Simulation summary

Formula, Symmetry, Method, Electron effective mass [mₑ]
NaSrGaF6, #149, MS-PBEl, 0.60
LiCuGa2Se2S2, #5, r2SCAN+D3(BJ)-ATM, 0.20
Be2Al2Si2P3N3, P1, r²SCAN, 0.46
YAgS2, #156, rMGGAC, 0.95